Calculated properties

formula & symmetry & system & functional & remark & ¹⁸³W Fermi contact coupling a_iso [MHz] \\
\hline
3C-SiC & - & tungsten at the silicon position (WSi), 3C polytype, charge +1, spin 1/2, about D2d symmetry, nucleus: W with 4 C at 1.99 Å, part of the defect and with the most spin & HSE06 & transition-metal guests' couplings missed their lab check; much of the isotropic part may be the PAW potential's error; the PAW potential made test molecules' isotropic parts too large; the orbital term is left out, and may be large; the isotropic part lacks core polarization; in a test radical the isotropic part was over 25% off the all-electron value & -90.8 \\
InGaZnO4 & P2/m & W on In's site, Ga and Zn ordered in rows, charge +1, spin 1, on the In site with 6 O at a mean 2.19 Å, about C2h symmetry, nucleus: W with 6 O at 2.02 to 2.13 Å, part of the defect and with the most spin & PBEsol on HSE06 geometries & transition-metal guests' couplings missed their lab check; sensitive to the k-mesh; much of the isotropic part may be the PAW potential's error; the PAW potential made test molecules' isotropic parts too large; rough, as it's sensitive to the k-mesh; the orbital term is left out, and may be large; the isotropic part lacks core polarization & -21.6 \\
ordered Hf0.5Zr0.5O2 & Pc, No. 7 & tungsten at the hafnium position complexed with aluminum at the zirconium position (WHf–AlZr), polar orthorhombic phase, Hf and Zr in alternate (001) planes, charge +2, spin 1/2, about C1 symmetry, nucleus: W with 7 O at 1.83 to 2.20 Å, part of the defect, 3.27 Å from the atom with the most spin & HSE06 & transition-metal guests' couplings missed their lab check; the PAW potential made test molecules' isotropic parts too large; the isotropic part lacks core polarization; in a test radical the isotropic part was over 25% off the all-electron value & -1.69 \\